First-principles data

formula & symmetry & system & method & remark & result \\
\hline
Sr$_3$CaAu$_2$ & C2/m & - & r2SCAN & - & states at Fermi level 0.69 per eV per atom; unenhanced Sommerfeld coefficient 9.84 mJ/(mol K²) \\
GdWO4Br & P-1 & at 300 K & r2SCAN & - & median free path (heat carriers) 5.4 nm; median lifetime (heat carriers) 3.6 ps \\
Y$_2$TeO$_6$ & P2$_1$2$_1$2$_1$ & conduction electrons & r2SCAN + spin-orbit coupling & - & Seebeck coefficient at 600 K (doping 1e+21 per cm³) -27 μV/K \\
tetradymite (Bi$_2$Te$_2$S) & - & valence-band holes & HSE06 + spin-orbit coupling & - & Seebeck coefficient at 900 K (doping 1e+18 per cm³) -37 μV/K; Seebeck coefficient at 900 K (doping 1e+19 per cm³) 75 μV/K \\
TaN/Ge(111) Schottky contact & - & - & r2SCAN & - & interface energy 0.84 J/m² \\
Cu$_2$Ga$_2$Te$_3$S & C2 & - & GW (G0W0@r2SCAN) & - & calculated band gap 1.5 eV \\
Pd2PtSn4 & R-3m & - & r2SCAN & - & field gradient Vzz (Pt) -17.0 ×10²¹ V/m²; field gradient's asymmetry (Pt) 0.00 \\
Cs2GdYO4 & P-3m1 & - & r2SCAN + spin-orbit coupling & - & orbital moments (spins along a, Gd) 0.016 μB; orbital moments (spins along [0.09 0.18 1], Gd) 0.018 μB \\
RhSbS$_3$ & Pnma & tellurium replacing antimony & DD-RSH-CAM & further charges may be stable & transition level above valence band (+1/-1) 0.62 eV; transition level below conduction band (+1/-1) 0.56 eV \\
RuOF$_3$ & P2$_1$2$_1$2$_1$ & - & r2SCAN & - & rms displacement at 298 K (F, a) 0.109 Å; rms displacement at 298 K (F, b) 0.107 Å; rms displacement at 298 K (F, c) 0.109 Å \\
β-Ca$_3$N$_2$ & - & valence-band holes & HSE06 + spin-orbit coupling & - & highest power factor over relaxation time (300 K) 34 ×10¹⁰ W/(m K² s); highest power factor over relaxation time (600 K) 49 ×10¹⁰ W/(m K² s); highest power factor over relaxation time (900 K) 51 ×10¹⁰ W/(m K² s) \\
double perovskite Sr$_2$CoNbO$_6$ & Fm$\bar{3}$m & at 600 kelvin & r2SCAN+U & - & lattice thermal conductivity 4.1 W/(m K); isotopically pure lattice thermal conductivity 4.1 W/(m K); lattice thermal conductivity in 100 nm grains 3.8 W/(m K); lattice thermal diffusivity 1.3 mm²/s; heat capacity weighted anharmonic linewidth percent of frequency 4.6; cubic forces at classical thermal displacements percent of harmonic 18 \\